First-principles data

crystal & space group & system & lab value & method & remark & electron band mass [m_e] \\
\hline
CsZn4P2As & P4/mmm & - & - & MS0 & doubtful: the gap is so narrow that the bands may be inverted & 0.19 \\
NaAgGa2Se4 & I-42m & - & - & PBEsol & - & 0.10 \\
ScHSSe & Cmc2_1, orthorhombic & - & - & rev-vdW-DF2 & - & 0.91 \\
Ag3PS4 & Pmn21 & - & - & PBEsol+D3 & - & 0.23 \\
Rb2LiAuH6 & I4/mmm & +1% uniaxial strain along [100], other dimensions held & - & HSE06 & doubtful: two programs disagree under PBEsol & 0.90 \\
Sn3O4 & P2_1/c, monoclinic & -0.75% [001] uniaxial strain & - & rev-vdW-DF2 & - & 0.58 \\
B-Gd2O3 & - & - & - & r2SCAN & - & 1.86 \\
Cu3TaS3Te & R3m, rhombohedral & -1% [1-100] uniaxial strain & - & HSE06 & doubtful & 1.07 \\
3R-CuGaO2 & - & +1.12% shear deformation between [1-100] and [0001] & - & PBEsol & - & 0.47 \\
Ga2AlPAs2 & P3m1, trigonal & 3 GPa & - & PBEsol & doubtful & 0.33 \\
BaSn2Te3 & P-3m1, trigonal & - & - & HSE06 & - & 0.26 \\
WS2 & P-6m2, hexagonal & 3 GPa & - & LDA & - & 0.54 \\
SnSi4C5 & P3m1, trigonal & - & - & GFN1-xTB (tight binding) & - & 0.67 \\
Y3Sc2Al2N7 & I4/mmm, tetragonal & - & - & r2SCAN & - & 0.24 \\
ZrGeO4 & I4_1/a, tetragonal & +6.75% shear deformation between [100] and [001] & - & r2SCAN & doubtful & 0.99 \\
C2H8N4O3 & P21/c & - & - & vdW-DF-C09 & - & 3.28 \\
Ba2SrTa2O8 & R-3m, rhombohedral & - & - & HSE06 & - & 0.42 \\
COSe & R3m, rhombohedral & - & - & HSE06+D3 & - & 1.39 \\
PbHg3Te4 & P-43m, cubic & - & - & PBEsol & - & 0.19 \\
IrN2 & P21/c & -1% uniaxial strain along [010] & - & HSE06 & - & 1.43 \\
NbVO5 & Cc & +3% uniaxial strain along [010], other dimensions held & - & LAK & doubtful & 1.95 \\
BaSrHfS4 & P2_1/m, monoclinic & - & - & MS1 & - & 0.66 \\
Rb2SrCaAsP & Pm, monoclinic & uniaxial strain ∥ [100]: +3%, transverse dimensions constant & - & PBEsol & - & 0.23 \\
Zn2MoO4 & C2/c, monoclinic & +1.2% [010] uniaxial strain & - & WC & doubtful & 0.48 \\
Sn2HgC3N6 & C2/m & - & - & PBEsol & - & 0.55 \\
CF4 phase II & - & - & - & mBEEF & - & 0.68 \\
Al6Te2Se3S & P3m1, trigonal & (0001) in-plane biaxial strain of -1% & - & PBEsol+D3 & - & 0.45 \\
RbBrF & I4/mmm & on the lattice of RbClF & - & LDA & - & 0.94 \\
SrBiSbB2O7 & R3 & - & - & PBEsol & - & 0.57 \\
KLiWO4 & I-4, tetragonal & - & - & TASK & doubtful & 5.88 \\
InS & Pnnm, orthorhombic & - & electron mass 0.4 m_e (orthorhombic) & r2SCAN & - & 0.37 \\
Ga7AlSe5S3 & P3m1, trigonal & - & - & rev-vdW-DF2 & - & 0.15 \\